1. Si: silicon with 1 C, 1 F and 1 H added, and 3 Si removed, in charge state −1, structure 4805cc: PBEsol energy difference ΔE with respect to the starting configuration -2.04 eV